DFT results

When the TaBr3F2 + HF → TaBr2F3 + HBr TS (protolysis, gas phase) (singlet-state reaction) is calculated with ωB97X-D3(BJ), the forming H–Br bond length is 1.63 Å and the Mayer bond order of the developing hydrogen–bromine bond is 0.59.

We ran ωB97X-D3(BJ) on the MoO2(CH3O)Br + CH3OH → MoO2(CH3O)2 + HBr TS (protolysis, gas phase) (singlet-state reaction) and found that its forming H–Br bond length is 1.60 Å and its Mayer bond order of the developing hydrogen–bromine bond is 0.64.

When the SiBr4 + (CH3)2NNH2 → SiBr3NHN(CH3)2 + HBr TS (protolysis, gas phase) (singlet-state reaction) is calculated with ωB97X-D3(BJ), the forming H–Br bond length is 2.02 Å and the Mayer bond order of the developing hydrogen–bromine bond is 0.31.

We ran ωB97X-D3(BJ) on the TiBr3Cl + HCl → TiBr2Cl2 + HBr TS (protolysis, gas phase) (singlet-state reaction) and found that its forming H–Br bond length is 1.68 Å and its Mayer bond order of the developing hydrogen–bromine bond is 0.45.

When the Ti(OH)2Br2 + H2O → Ti(OH)3Br + HBr TS (protolysis, gas phase) (singlet-state reaction) is calculated with ωB97X-D3(BJ), the forming H–Br bond length is 1.66 Å and the Mayer bond order of the developing hydrogen–bromine bond is 0.59.

When the transition state of the gas-phase protolysis SiBr4 + HN(CH3)2 → SiBr3N(CH3)2 + HBr (singlet path) is calculated with ωB97X-D3(BJ), the forming H–Br bond length is 1.97 Å and the Mayer bond order of the developing hydrogen–bromine bond is 0.37.